First-principles data

* Ge(100)-(2×1), with one H on each dimer atom, recoil ejection of H from the surface, kick along the outward normal to the H atom, which has 1 H-Ge bond to the surface and is outermost, 1.28 nm² cell at 0 K: r2SCAN meta-GGA (remark: Bader's method divides the host's own bonds unreliably) avg. Bader charge (bonded Ge neighbors, pre-kick) 0.28 e